1. pristine Au(111), ordered monolayer of the phosphonic acid C2H7O3P (R-PO(OH)2 → RPO3H* + ½ H2, R = ethyl), packing density 4.58 molecules/nm², 1 per supercell: optB88-vdW on rev-vdW-DF2 geometries (remark: not checked against measurements; without the herringbone reconstruction) average reaction energy per adsorbate (uncoated surface and gas as reference, negative = favourable) -0.72 eV
2. bare tetragonal SrTiO3(001), TiO2-ended, ordered monolayer of the phosphonic acid C12H27O3P (R-PO(OH)2 → RPO3H* + H*, R = dodecyl, H* on a surface anion), packing density 2.2 molecules/nm², 2 per supercell: rev-vdW-DF2 (remark: not checked against measurements) average reaction energy per adsorbate (uncoated surface and gas as reference, negative = favourable) -3.79 eV, reaction energy per unit area relative to the uncoated surface and gas-phase molecules (negative = favorable) -8.4 eV/nm²
3. bare NiAl(110) surface, ordered monolayer of the alkyne C8H6 (R-C≡CH → RCC* + ½ H2, R = phenyl), packing density 4.33 molecules/nm², 2 per supercell: BEEF-vdW on rev-vdW-DF2 geometries (remark: not checked against measurements) average reaction energy per adsorbate (uncoated surface and gas as reference, negative = favourable) -0.92 eV, work function of the unfunctionalized surface 4.90 eV
4. pristine Ta(110), ordered monolayer of the carboxylic acid C13H10O2 (R-COOH → RCOO* + ½ H2, R = biphenyl-4-yl), packing density 3.72 molecules/nm², 2 per supercell: r2SCAN+rVV10 on rev-vdW-DF2 geometries (remark: not checked against measurements; a carboxylate has bent over, and binds through its carbon too) average reaction energy per adsorbate (uncoated surface and gas as reference, negative = favourable) -4.43 eV
5. bare RuAl(110) surface, ordered monolayer of the phosphonic acid C4H11O3P (R-PO(OH)2 → RPO3* + H2, R = butyl), packing density 3.99 molecules/nm², 1 per supercell: rev-vdW-DF2 (remark: not checked against measurements; r2SCAN+rVV10's magnetism here may be an artefact) average reaction energy per adsorbate (uncoated surface and gas as reference, negative = favourable) -2.09 eV, reaction energy per unit area relative to the uncoated surface and gas-phase molecules (negative = favorable) -8.3 eV/nm², work function of the unfunctionalized surface 4.96 eV
6. pristine Rh(111), ordered monolayer of the phosphonic acid C4H11O3P (R-PO(OH)2 → RPO3H* + ½ H2, R = butyl), packing density 4.02 molecules/nm², 1 per supercell: r2SCAN+rVV10 on rev-vdW-DF2 geometries (remark: not checked against measurements) average reaction energy per adsorbate (uncoated surface and gas as reference, negative = favourable) -2.04 eV, work function of the unfunctionalized surface 5.25 eV
7. bare Ni(111), ordered monolayer of the phosphonic acid C2H7O3P (R-PO(OH)2 → RPO3H* + ½ H2, R = ethyl), 3.85 molecules per nm², 1 per cell: r2SCAN+rVV10 on rev-vdW-DF2 geometries (remark: not checked against measurements) average reaction energy per adsorbate (uncoated surface and gas as reference, negative = favourable) -1.95 eV, work function of the unfunctionalized surface 5.01 eV